First-principles data

Formula, Symmetry, System, Functional, Remark, Result
Os3As2, P-3m1, applied [0001]–[11-20] shear of +4.5%, r2SCAN, -, density of states within about 0.2 eV of the Fermi energy 0.646 states/eV per atom; E_strained − E_unstrained 9.494 meV atom⁻¹; shear stress 4.307 GPa
B19 MoRh, Pmma, "ε = +2.4% along [010], all other strain components zero", HSE06, -, density of states within about 0.2 eV of the Fermi energy 0.623 states/eV per atom; ⟨v_F⟩ 6.013 10⁵ m/s; uniaxial stress σ (positive in tension) 12.42 GPa
LaScSe2, R3m, -, PBEsol, -, density of states within about 0.2 eV of the Fermi energy 0.424 states/eV per atom; ⟨v_F⟩ 3.314 10⁵ m/s; Hill shear modulus 43.87 GPa; isotropic Young's modulus in the Voigt–Reuss–Hill (VRH) scheme 111.3 GPa; stiffness matrix element C11 119.9 GPa; stiffness matrix element C12 44.86 GPa
TiTaMoIr, F-43m, -, HSE06, -, density of states within about 0.2 eV of the Fermi energy 0.173 states/eV per atom; ⟨v_F⟩ 4.656 10⁵ m/s
B2 TiRu, Pm-3m, -3% uniaxial strain along [111], PBEsol, -, density of states within about 0.2 eV of the Fermi energy 0.253 states/eV per atom; ⟨v_F⟩ 7.388 10⁵ m/s; E_strained − E_unstrained 10.36 meV atom⁻¹; uniaxial stress σ (positive in tension) -8.064 GPa
HfPt8, I4/mmm, -, r²SCAN-L, -, density of states within about 0.2 eV of the Fermi energy 0.953 states/eV per atom
Ta2Co3Cu, R-3m, applied [0001]–[1-100] shear of +4.5%, optB86b-vdW, -, density of states within about 0.2 eV of the Fermi energy 1.081 states/eV per atom
HfTiCu4In2, P4/mmm, -, PBEsol, -, density of states within about 0.2 eV of the Fermi energy 0.408 states/eV per atom; Hill shear modulus 54.45 GPa; isotropic Young's modulus in the Voigt–Reuss–Hill (VRH) scheme 144.3 GPa; stiffness matrix element C11 232.8 GPa; stiffness matrix element C12 57.27 GPa; stiffness matrix element C13 121.2 GPa
HfV3Ru4, P4/mmm, -, optB88-vdW, -, density of states within about 0.2 eV of the Fermi energy 1.163 states/eV per atom; spin polarization ratio near the Fermi energy 42.54 %; maximum site-projected spin moment 1.117 μB
Pd4Zn2AgSn, P4/mmm, -, GAM, doubtful: it relaxed to a cell whose proportions differ from the given one's by over 8%, density of states within about 0.2 eV of the Fermi energy 0.413 states/eV per atom
CuAl6Ge2, P-62m, -, PBEsol, -, density of states within about 0.2 eV of the Fermi energy 0.383 states/eV per atom; stiffness matrix element C11 92.62 GPa; stiffness matrix element C12 108.0 GPa; stiffness matrix element C13 54.01 GPa; stiffness matrix element C33 122.8 GPa; stiffness matrix element C44 26.43 GPa
Ta3CrMo2, P4/mmm, -, LDA, -, density of states within about 0.2 eV of the Fermi energy 0.706 states/eV per atom